We ran HSEsol on the (110) surface of IrRhCoAl3 (P4mm) (8.3 Å film) (remark: doubtful: it includes the strain energy of another functional's geometry) and found that its surface energy is 2.39 J/m². We ran LDA on the (010) surface of Sc2Se3 (P21/m) (9.5 Å film) (remark: doubtful: it includes the strain energy of another functional's geometry) and found that its surface energy is 0.84 J/m². When a Nb2CuC MAX phase(11-20) slab (film thickness 4.7 Å) is calculated with N12 (remark: doubtful: it includes the strain energy of another functional's geometry), the surface energy is 2.60 J/m². We ran PET-MAD-S 1.6 (machine-learned potential) on a Ba4Ga(001) slab (#87) (film thickness 12.5 Å) and found that its surface energy is 0.47 J/m². We ran r2SCAN+rVV10 on a Sr2CdO3(10-10) slab (#164) (film thickness 9.2 Å) and found that its surface energy is 1.56 J/m². We ran rSCAN on a Ga2Al3P4As(010) slab (#44) (film thickness 5.8 Å) (remark: doubtful: it includes the strain energy of another functional's geometry) and found that its surface energy is 1.00 J/m². When the (001) surface of scheelite-type CsTcO4 (I41/a) (10.4 Å film) is calculated with LDA, the surface energy is 0.25 J/m². When a Sc2InN3(010) slab (#15) (film thickness 4.8 Å) is calculated with CHGNet 0.3.0 (machine-learned potential), the surface energy is 1.18 J/m². We ran r2SCAN on an InPd4Sb3(010) slab (#44) (film thickness 16.8 Å) and found that its surface energy is 1.08 J/m². When a Rb2MgClBr3(100) slab (#71) (film thickness 12.5 Å) is calculated with MS-B86bl (remark: doubtful: it includes the strain energy of another functional's geometry), the surface energy is 0.11 J/m². We ran r2SCAN on the (010) surface of Cd3SSe2 (Cc) (12.7 Å film) and found that its surface energy is 0.41 J/m². When a Ti3MoGa2(100) slab (#65) (film thickness 4.3 Å) is calculated with r2SCAN, the surface energy is 2.05 J/m².